{"compound": "SmCoSb3", "space_group": "Pbcm", "method": "r2SCAN", "volume per atom [Å³ per atom]": 23.3}
{"compound": "Li4TiSnO6", "space_group": "C2", "method": "r2SCAN", "V_zz at the Ti nucleus [×10²¹ V/m²]": 0.56, "EFG asymmetry parameter η at the Ti site": 0.81, "magnitude of C_Q(Ti) [MHz]": 3.37, "highest nuclear quadrupole resonance frequency of titanium [MHz]": 0.672, "V_zz at the Sn nucleus [×10²¹ V/m²]": 2.30, "EFG asymmetry parameter η at the Sn site": 0.30}
{"compound": "CaRh6P4", "space_group": "P-6m2", "method": "r2SCAN", "single-crystal elastic constant C11 [GPa]": 342, "single-crystal elastic constant C12 [GPa]": 138, "single-crystal elastic constant C13 [GPa]": 169, "single-crystal elastic constant C33 [GPa]": 287}
{"compound": "AuGeP", "space_group": "R3m", "method": "r2SCAN", "volume per atom [Å³ per atom]": 21.8}